First-principles data

## Mn3Cl7F in Cm
r2SCAN+U+rVV10 results
mean atoms-in-molecules (AIM) basin volume for Mn: 10.0 Å³
mean atoms-in-molecules (AIM) basin volume for Cl: 27.6 Å³
mean atoms-in-molecules (AIM) basin volume for F: 16.0 Å³

## AlVMoO6 in P4_2nm
r2SCAN+U results
mean atoms-in-molecules (AIM) basin volume for Al: 3.2 Å³
mean atoms-in-molecules (AIM) basin volume for V: 6.9 Å³
mean atoms-in-molecules (AIM) basin volume for Mo: 9.2 Å³
mean atoms-in-molecules (AIM) basin volume for O: 11.7 Å³

## KRhHfS3 in P21/m
r2SCAN results
mean atoms-in-molecules (AIM) basin volume for K: 20.6 Å³
mean atoms-in-molecules (AIM) basin volume for Rh: 17.3 Å³
mean atoms-in-molecules (AIM) basin volume for Hf: 12.2 Å³
mean atoms-in-molecules (AIM) basin volume for S: 27.5 Å³

## Ba4CeMn3O12 in R-3m
r2SCAN+U results
mean atoms-in-molecules (AIM) basin volume for Ba: 22.7 Å³
mean atoms-in-molecules (AIM) basin volume for Ce: 14.7 Å³
mean atoms-in-molecules (AIM) basin volume for Mn: 6.6 Å³
mean atoms-in-molecules (AIM) basin volume for O: 13.0 Å³